With DFT (r2SCAN), we obtain for the (017) surface of Co4Ni3 in Immm (ending in Co4Ni3 over Co4Ni3) an E_vac − EF of 5.02 eV. Calculations on vanadium substituting for Cu in CuGaTeS in Cc with r2SCAN with HSE06 band edges yield an unpaired electron count at charge +2 of 2, an unpaired electron count at charge +1 of 3 and an unpaired electron count at charge 0 of 4. Calculations on the (110) surface of AuCu3-type YSn3 in Pm-3m (ending in half a plane of Sn over YSn) with DFT (r2SCAN) yield a displacement of surface tin atoms away from the middle of the slab of -0.05 angstrom. Calculations on Zn on Al's site in wurtzite AlN in P63mc with r2SCAN with HSE06 band edges (remark: further charges may be stable) yield a photoluminescence linewidth at 300 K for recombination of a conduction-band electron with the defect in charge state 0 of 0.51 eV. With hybrid DFT (HSE06), we obtain for zircon scandium orthovanadate(100) surface (O termination above ScVO2, from the bulk band edges) an ionization potential (IP) of 8.96 eV. Calculations on Cr substituting for As in As2SO6 in P2_12_12 with r2SCAN+rVV10 with HSE06 band edges yield an unpaired electron count at charge +2 of 1, an unpaired electron count at charge +1 of 2, an unpaired electron count at charge 0 of 3, an unpaired electron count at charge -1 of 4 and an unpaired electron count at charge -3 of 2. Calculations on a random alloy of AlSb0.364As0.636 in F-43m with r2SCAN+rVV10 yield a heat of formation of -0.45 eV/atom. Calculations on a vacancy of O next to interstitial H in bixbyite In2O3 in Ia-3 with hybrid DFT (HSE06) yield a metastable transition level ε(+3/+2) measured from the VBM of 2.26 eV and a metastable transition level ε(+3/+2) measured down from the CBM of 0.34 eV. Calculations on F substituting for Se in CuBSeS in Cc (in the growth limit that most favours this defect) with r2SCAN with HSE06 band edges yield an energy of formation for net charge +1 with the electron chemical potential at the VBM of 1.01 eV, an energy of formation for net charge 0 with the electron chemical potential at the VBM of 2.36 eV and an energy of formation for net charge -1 with the electron chemical potential at the VBM of 3.93 eV. Calculations on GdCo2Ge2(001) surface in I4/mmm (Ge termination above 2 Co) with DFT (r2SCAN) yield an E_vac − EF of 4.64 eV. With hybrid DFT (HSE06), we obtain for antisite Li on the Rb sublattice in RbLiHfS3 in Cmcm a transition level ε(+2/0) measured from the VBM of 0.07 eV and a transition level ε(+2/0) measured down from the CBM of 2.44 eV. With hybrid DFT (HSE06), we obtain for C4H8ClCuOS in P21/c a calculated energy band gap of an isolated layer of 4.78 eV. Calculations on F substituting for O in argutite (germanium(IV) oxide) with hybrid DFT (HSE06) yield a defect magnetic moment μ in the q = +1 state of 0 μB. With r2SCAN with HSE06 band edges, we obtain for an O vacancy defect in SrTiO3 (strontium titanium trioxide) in P4mm (1b lattice site, (x, y, z) = (0.5, 0.5, 0.02), growth limit where this defect forms most easily) (remark: further charges may be stable; By its imaginary polar vibration the perfect crystal would distort at 0 K, and these numbers are for the undistorted form) a defect formation energy at mid-gap of -2.96 eV. With DFT (r2SCAN), we obtain for Y3Sn4 in Cmcm a heat of formation of -0.75 eV/atom. Calculations on Nd3Au3Bi4(110) surface in I-43d (NdAu termination above Bi, from the bulk band edges) with r2SCAN+rVV10 (remark: 4f levels left out) yield a conduction band minimum below the vacuum level of 3.71 eV.